Calculated properties

GaInN2 (space group P3m1) was studied in r²SCAN, where its volume per atom equals 13.5 Å3/atom.
Ga8Se7S (space group P3m1) was studied in SevenNet-0+D3(BJ) (machine-learned potential), where its lowest zone-centre optic mode frequency (negative when imaginary) equals 11.47 1/cm.
HfZr5N6 (space group P-6m2) (+2.4% biaxial strain in the (10-10) plane) was studied in r²SCAN, where its volume per atom equals 12.4 Å3/atom.
Within HSE06@PBE, Ga3AlB2N6 (space group Cm) (at 2.5 GPa) is found to have a calculated minimum vertical band gap of 2.943 eV.
antifluorite Rh2As was studied in GGA-PBEsol, where its elastic tensor component C44 equals 54.79 GPa, its Poisson's ratio from the Hill-averaged bulk and shear moduli equals 0.340, its longitudinal acoustic velocity (polycrystalline average) equals 5.576 km/s, its transverse acoustic velocity vT in polycrystalline form equals 2.746 km/s and its elastic Debye temperature θD equals 369.4 K.
Within GGA-PBEsol, Pb2CoZnS4 (space group P4/mmm) (at 2 GPa) is found to have a volume per atom of 23.1 Å3/atom.
A 2D sheet of BN (+1.5% biaxial strain in its plane) was studied in r²SCAN, where its strain energy Es equals 13.08 meV/atom and its mean in-plane 2D stress (positive = tensile) equals 5.188 N/m.
Within PET-OMat-S (machine-learned potential), In3AlN3Sb (space group Pm) is found to have a lowest zone-centre optic mode frequency (negative when imaginary) of 46.95 1/cm.
Within GGA-PBE, SbNbO4 (space group Cmmm) (remark: doubtful: it includes the strain energy of another functional's geometry) is found to have a formation energy of -1.87 eV per atom.
Ca2In2O5 (space group Ima2) (+0.5% biaxial strain in the (001) plane) was studied in HSE06@PBE, where its calculated minimum vertical band gap equals 2.223 eV.
Within r²SCAN, LaSbSc2O6 (space group R32) (at 4 GPa) is found to have a dilatation ΔV/V of -2.419 %.
Within PBE+D3(BJ), InAl2As2Sb (space group Imm2) is found to have a lowest zone-centre optic mode frequency (negative when imaginary) of 48.13 1/cm.